DFT results

SnTiTeSSe2, 2D form, +2% biaxial strain in its plane
functional: rSCAN
conduction band minimum below the vacuum level: 5.75 eV

PbGaTi6 (P-6m2, no. 187), at 4 GPa
functional: DFT-PBEsol
remark: doubtful
density of states within about 0.2 eV of the Fermi energy: 0.833 states/eV per atom

SnPb2S4 (Ama2, no. 40)
functional: PBE0@PBE
calculated band-gap energy: 3.12 eV

SnZrPbSrO6 (Pm, no. 6)
functional: SevenNet-l3i5 (machine-learned potential)
bulk modulus B0: 126 GPa

Nb2O5 (P21/m), +2.4% uniaxial strain along [100], other dimensions held
functional: PET-OMAD-S+D3(BJ) (machine-learned potential)
energy difference ΔE with respect to the unstrained lattice: 3.555 meV per atom
σ (uniaxial, tension positive): 3.823 GPa

Zn5S3Se2 (Cm)
functional: DFT-PBEsol
unit-cell parameter a: 6.694 Å
cell length b: 3.866 Å
lattice parameter c: 15.98 Å
crystallographic density Dx: 4.711 g/cc
mean nearest-neighbour distance: 2.344 Å
interaxial angle β in the conventional cell: 98.02 degrees

CSi7 (Cm, no. 8), -1.5% biaxial strain in the (001) plane
functional: PET-OMat-S (machine-learned potential)
energy difference ΔE with respect to the unstrained lattice: 4.720 meV per atom
mean in-plane normal stress in the tension-positive convention: -2.993 GPa

Zr2V2WMo (C2/m)
functional: SevenNet-0 (machine-learned potential)
GH: 19.55 GPa
isotropic Young's modulus in the Voigt–Reuss–Hill (VRH) scheme: 56.49 GPa

FeZnSe2 (P-4m2, no. 115), +2% uniaxial strain along [001]
functional: rev-vdW-DF2
mean atomic volume: 21.4 Å3/atom

InSc5N6 (P2/m, no. 10), -2% uniaxial strain along [010]
functional: DFT-PBE
unit-cell parameter a: 5.594 Å
cell length b: 3.154 Å
lattice parameter c: 7.890 Å
crystallographic density Dx: 5.053 g/cc
mean nearest-neighbour distance: 2.235 Å
minimum first-shell coordination distance d_min of N: 2.211 Å

HfTa2C3 (P-3m1), -2.4% biaxial strain in the (0001) plane
functional: LDA (VWN)
density of states within about 0.2 eV of the Fermi energy: 0.286 states/eV per atom

AlCo2Mo (P4/mmm, no. 123)
functional: EAM (force field)
remark: doubtful: it relaxed to a cell whose proportions differ from the given one's by over 8%
C44: 68.77 GPa
VRH Poisson's ratio: 0.345
aggregate compressional wave velocity VP: 4.641 km s⁻¹
polycrystalline shear wave velocity: 2.255 km s⁻¹
elastic Debye temperature θD: 315.9 K

ZnHgSSe (P3m1, no. 156), -0.8% biaxial strain in the (0001) plane
functional: DFT-PBEsol
mean atomic volume: 23.6 Å3/atom

NbTaGe2 (R-3m, no. 166)
functional: DFT-PBEsol
density of states within about 0.2 eV of the Fermi energy: 0.648 states/eV per atom
mean Fermi velocity ⟨vF⟩: 4.650 10⁵ m/s

AlGe2TaO6 (Fm-3m, no. 225)
functional: AM05
remark: doubtful
hole effective mass (harmonic mean over directions): 0.423 m_0

rock salt titanium mononitride, -3% uniaxial strain along [001]
functional: GFN1-xTB (tight binding)
remark: without LO-TO splitting
ω_max(Γ): 366 1/cm